Computed values

compound	system	theory	nuclear quadrupole coupling constant (NQCC) of gallium-69 [MHz]	EFG asymmetry parameter η	net spin within the atom's Voronoi cell [electrons]	s-orbital spin population in the atom's PAW sphere [electrons]	p-orbital spin population in the atom's PAW sphere [electrons]	d contribution to the site's PAW-sphere spin magnetisation [electrons]
wurtzite GaN	vacant gallium site, charge 0, spin 3/2, about C3v symmetry, nucleus: Ga with 4 N at 1.91 to 1.97 Å, 1.91 Å from the atom with the most spin, mean of 3 alike	HSE06	10.2	0.56	-0.005	-0.005	-0.008	0.007